TiPdAu (I4mm) (biaxial ε∥ = -1%, (110) plane) was studied in r²SCAN, where its lowest q = 0 optical phonon frequency ν_opt (minus sign if imaginary) equals 128.6 cm^-1. Sr2CrO2Cl2 (I4/mmm) was studied in PBEsol (remark: not the ground state), where its lowest q = 0 optical phonon frequency ν_opt (minus sign if imaginary) equals 92.10 cm^-1. Within r²SCAN, NbAgNi4 (F-43m) is found to have a lowest q = 0 optical phonon frequency ν_opt (minus sign if imaginary) of 108.8 cm^-1. WPd2Ag (P4/mmm) was studied in HSE06, where its lowest q = 0 optical phonon frequency ν_opt (minus sign if imaginary) equals 89.03 cm^-1. Within PET-OMAD-S (machine-learned potential), Ca2AuMg (P4/mmm) is found to have a lowest q = 0 optical phonon frequency ν_opt (minus sign if imaginary) of 27.11 cm^-1. Within PBEsol, Na2PoI6 (I4/m) is found to have a lowest q = 0 optical phonon frequency ν_opt (minus sign if imaginary) of -45.48 cm^-1, an average electronic part of the relative permittivity of 5.991 and a polarization-averaged long-wavelength refractive index of 2.448. Within PBEsol, B5N4P (I-4) (uniaxial strain ε = +1.6% along [001]) is found to have a lowest q = 0 optical phonon frequency ν_opt (minus sign if imaginary) of 494.1 cm^-1, a lattice thermal conductivity (κxx + κyy + κzz)/3 at room temperature of 193.2 W/m-K, an in-plane (⊥ c) lattice thermal conductivity at room temperature of 191.1 W/m-K, a c-axis lattice thermal conductivity at room temperature of 197.5 W/m-K and a Tr(κL)/3 at room temperature with zero isotopic mass variance of 222.5 W/m-K. LaYCo (Immm) (+1.6% uniaxial deformation along [100], cell otherwise fixed) was studied in PET-OMat-S (machine-learned potential), where its lowest q = 0 optical phonon frequency ν_opt (minus sign if imaginary) equals 39.00 cm^-1. Within vdW-DF-cx, As2SSe2 (R-3m) (+3% (0001) biaxial strain, out-of-plane dimension fixed) is found to have a lowest q = 0 optical phonon frequency ν_opt (minus sign if imaginary) of 34.26 cm^-1. Mn4Zn3GaPb4 (Amm2) was studied in PBEsol (remark: not the ground state), where its lowest q = 0 optical phonon frequency ν_opt (minus sign if imaginary) equals 45.23 cm^-1. HgO2 (Pa-3) (at 10 GPa) was studied in MACE-MPA-0 (machine-learned potential), where its lowest q = 0 optical phonon frequency ν_opt (minus sign if imaginary) equals 17.40 cm^-1. Within PBEsol, OsRuFe2P8 (C2/m) (uniaxial strain ε = +1% along [001]) is found to have a lowest q = 0 optical phonon frequency ν_opt (minus sign if imaginary) of 122.0 cm^-1. Within r²SCAN, MgZr3N (Pm-3m) is found to have a lowest q = 0 optical phonon frequency ν_opt (minus sign if imaginary) of 164.8 cm^-1. Within r²SCAN, SrHe2TiF6 (Fm-3m) is found to have a lowest q = 0 optical phonon frequency ν_opt (minus sign if imaginary) of 36.74 cm^-1, an average electronic part of the relative permittivity of 2.013, a polarization-averaged long-wavelength refractive index of 1.419 and a ne − no of 0.000. ordered Cd0.25Zn0.75Se0.75Te0.25 (R3m) was studied in PET-MAD-S 1.6 (machine-learned potential), where its lowest q = 0 optical phonon frequency ν_opt (minus sign if imaginary) equals 55.83 cm^-1. Within r²SCAN, Ga3AlBP5 (R3m) (uniaxial strain ε = -0.75% along [11-20]) is found to have a lowest q = 0 optical phonon frequency ν_opt (minus sign if imaginary) of 64.83 cm^-1.